Computed values

AlN, complex of Sc substituting for Al and a N interstitial, charge 0, spin 1/2, about Cs symmetry, nucleus: N with 4 Al at 1.87 to 1.91 Å, 3.01 Å from the atom with the most spin, mean of 2 alike | DD-PBE0 on HSE06 geometries | ¹⁴N isotropic hyperfine coupling constant 2.97 MHz | ¹⁴N dipolar HFCC A_dip (A∥ = A_iso + 2A_dip) 0.72 MHz | CQ(¹⁴N) 0.26 MHz | integrated spin magnetization in the atom's Voronoi volume 0.012 electrons
gas-phase ligand exchange between NbI₅ and TiCl₄ to form NbClI₄ and TiCl₃I | CCSD(T)//ωB97X-D3(BJ) (remark: not checked against measurements) | ΔH_rxn at 298 K 3.1 kJ/mol
Si, complex of a substitutional Sb dopant and a substitutional Se dopant, charge 0, spin 1/2, about C3v symmetry, nucleus: Si with 4 Si at 2.36 Å, 3.67 Å from the atom with the most spin, mean of 6 alike | r2SCAN on HSE06 geometries (remark: probably depends on the cell's size; the isotropic part lacks core polarization) | ²⁹Si a_iso -13.9 MHz | ²⁹Si anisotropic hyperfine parameter b (with A∥ = a + 2b) -0.72 MHz
complex of added F and an N dangling bond (two Si nearest neighbors) in the vicinity of the Si₂N₂O/Si(001) interface, 3.2 Å deep in a-Si₂N₂O, measured from interface 2 | HISS (remark: one site in one model; the site was built around H, so may be tight; a lower structure may be missing; not checked against measurements) | F binding energy at fixed charge state q = 0 (free-atom reference, positive = bound) 2.92 eV | binding energy relative to an isolated F atom with the Fermi level at the Si valence band maximum (positive = bound) 2.92 eV | BE relative to gas-phase atomic F (EF = (EC + EV)/2 of Si, positive = favorable binding) 2.37 eV | dissociation energy to release a free F atom with the Fermi level at the CBM of Si (positive if bound) 1.67 eV
(110) 180° DW in polar Pca21-phase Hf₀.₇₅Zr₀.₂₅O₂, with the tetragonal pattern reversed and the polar layers in register, cations ordered with one Zr in each 12-atom cell | r2SCAN+rVV10 (remark: not checked against measurements) | domain wall formation energy per unit area 175.4 mJ/m² | domain-wall propagation barrier for one step of the whole wall, O crossing the cation plane 44.9 mJ/m² | field that removes the barrier for the whole wall to move at 0 K (with oxygen crossing the cation plane) 5.7 MV/cm | polarization step across the DW, with oxygen crossing the cation plane 135.1 μC cm⁻² | wall-normal expansion -7 pm
SiH₂I₂* → SiH₂I* + I* step on Si-terminated NbSi₂(101̄2) at a CH₃O precoverage of 7.8 nm⁻², A = 1.53 nm² | rev-vdW-DF2 (remark: this method missed its lab check on clean surfaces' barriers; the surface itself rearranges; it may split as it lands; the saddle has no imaginary mode on a rigid slab; the layer rearranges into a higher form than its reference, and a lower one may exist) | activation energy (Ea) relative to the adsorbed reactant state 2.84 eV
α-cristobalite SiO₂(101) terminated by 4.9 non-geminal single silanol groups per nm², reaction O-GaMe2* + O3 → O-GaMe(OOOMe)* (oxidant's insertion; following O-H* + GaMe3 → O-GaMe2* + CH4; the grafted Ga is bonded to one O and one OH of the surface), surface supercell of 1.63 nm² | ωB97M-V//r2SCAN+rVV10 (remark: not checked against measurements; a higher saddle may lie on the way; a lower path may exist; one determinant describes ozone poorly; the saddle covers only a later part of the step; the saddle covers only part of the step; the saddle may be that of another motion) | reverse barrier 2.74 eV
Ga vacancy near the amorphous SiO₂/amorphous InGaZnO₄ interface, 2.6 Å deep in a-InGaZnO₄, measured from interface 1 | HISS (remark: one site in one model; a metastable level in HSE06; the defect moves or rebonds away from this site; includes a wider rearrangement of the stack; the same calculation in HSE06 missed its lab check) | Fermi level above the amorphous InGaZnO₄ VBM at which charge states +2 and +1 have equal formation energy 1.49 eV
β-Si₃N₄(0001) (6.0 OH/nm², 6.0 NH/nm²), N atom (in C10H31N5Ta, which has no bond to the surface; bonded to H, 2 C and Ta; donating an H bond to O) of reacted Ta(NMe2)5 (turned into C10H31N5Ta (with H from the slab, with no bond to the surface)), adsorbed at an areal density of 0.67/nm² | HSE06 ΔSCF on r2SCAN+rVV10 geometries (remark: its lab check passed, but had no case like this; the surface is metastable, as it has a lower form; other products may be lower) | N 1s BE (vs. E_vac of the adsorbate-free surface, one-point calibration to experiment) 405.26 eV | XPS chemical shift of N 1s from the substrate component 2.36 eV
rhombohedral Bi₂Te₃, Re substituting for Bi | DD-RSH-CAM | nearest-neighbour Re–Te distance, charge state +1 2.75 Å | displacement of Re from the lattice site in charge state +1 0.28 Å | nearest-neighbour Re–Te distance, charge state 0 2.73 Å | displacement of Re from the lattice site in charge state 0 0.28 Å
amorphous In-Ga-Zn oxide (In:Ga:Zn = 1:2:1), In atom (bonded to 6 O; 2.63 Å from the defect) at interstitial H (charge -1; as a hydroxyl; nearest metals In at 2.6 Å, In at 2.6 Å, Ga at 2.7 Å, Ga at 2.8 Å and Ga at 3.0 Å) | DFT-r2SCAN (remark: such values missed their lab check, which had only other elements; a learned potential made the glass; metals trap two of the electrons, and in HSE06 such forms are almost never as stable as charge +1; includes a lasting rearrangement of the glass) | C_Q (e²qQ/h) of ¹¹⁵In -164 MHz | asymmetry parameter η of the electric field gradient tensor 0.85
zinc-blende GaSb [F-43m], Cr on Ga's site, net spin 3 μB at charge 0 and 4 μB at charge -1 | HSE06 + one-dimensional multiphonon theory (remark: may be a broken-symmetry spin state; from an extrapolated curve; such values missed their lab check badly, and real capture can be far faster) | hole trapping cross-section at 300 K, direct multiphonon mechanism, trap charge -1 before capture 2.2e-14 cm² | hole trapping cross-section at 150 K, direct multiphonon mechanism, trap charge -1 before capture 5.9e-15 cm² | nonradiative hole capture coefficient at 300 K, direct multiphonon emission, for a centre initially in charge state -1 3.9e-07 cm³/s | apparent activation energy Eσ for hole capture at charge -1, from the cross-section near 300 K 0.03 eV
SnSe₂ monolayer on a polar single-layer CuBiP₂Se₆ substrate, √3×√3 on 1×1, 30° rotation, polar layer bearing the strain, dipole-toward-SnSe₂ state minus dipole-away-from-SnSe₂ state | optB86b-vdW (remark: not checked against measurements) | change in the vacuum-to-vacuum electrostatic potential difference, Δ(φ_above − φ_below) 0.556 V | atom-averaged electrostatic potential shift, SnSe₂ minus polar layer 0.269 V
zircon (ZrSiO₄), complex of H at an interstitial site and H at an interstitial site, charge -1, spin 1/2, about C1 symmetry, nucleus: O with 1 Si at 1.61 Å and 2 Zr at 2.18 to 2.27 Å, 2.27 Å from the atom with the most spin | DFT-HSE06 (remark: this charge is never the stable one) | ¹⁷O isotropic hyperfine coupling constant 4.33 MHz | axial component of the ¹⁷O hyperfine tensor, (A∥ − A_iso)/2 -1.87 MHz | electric quadrupole interaction constant eQV_zz/h of O-17 3.18 MHz | ηQ 0.87 | integrated spin magnetization in the atom's Voronoi volume 0.023 electrons | PAW-sphere s spin population of the atom -0.001 electrons
Rh [Fm-3m], dissolved Ca | PBEsol on r2SCAN geometries (remark: the same calculation in r2SCAN missed its lab check on differences between solutes) | equilibrium Ea for diffusion via vacancies, from the ground-state site 3.63 eV
isolated Zn adatom at the B-type step (triangular microfacet) on Au(111) | transition-state theory on RPBE with r2SCAN+rVV10's prefactor (remark: the same calculation in r2SCAN+rVV10 missed its lab check on barriers; the prefactor is assumed, and may be tenfold off) | exchange rate per path for step descent at 25 °C 1e+10 s⁻¹ | exchange rate per path for step descent at 100 °C 3e+10 s⁻¹